First-principles data

[PBE0-D3(BJ)] gas-phase reaction CrO2(NH2)2 → CrO2(NH2) + NH2: d_reactant(Cr-N), leaving ligand = 1.799 angstrom, total bond order to the leaving ligand (Wiberg-Mayer analysis) = 0.96, inverse compliance constant of the breaking bond = 347 N/m, Σq_Bader over the atoms of the leaving ligand, reactant state = -0.35 e, electronic dissociation energy to frozen fragments = 295 kJ/mol
[PBE0-D3(BJ)] the gas-phase reaction CrO2(NEt2)2 → CrO2(NEt2) + NEt2: d_reactant(Cr-N), leaving ligand = 1.798 angstrom, total bond order to the leaving ligand (Wiberg-Mayer analysis) = 0.93, inverse compliance constant of the breaking bond = 379 N/m, Σq_Bader over the atoms of the leaving ligand, reactant state = -0.27 e, electronic dissociation energy to frozen fragments = 277 kJ/mol